When tetragonal AgBSe₂ (No. 122) is calculated with r2SCAN+rVV10, the min. optical phonon freq. (Γ point) is 23 cm-1 and the highest Γ-point phonon frequency including LO–TO splitting is 605 cm-1.